spinel cadmium aluminate by DFT-r2SCAN (remark: without LO-TO splitting) → maximum zone-center phonon frequency (no LO-TO splitting) 791 cm⁻¹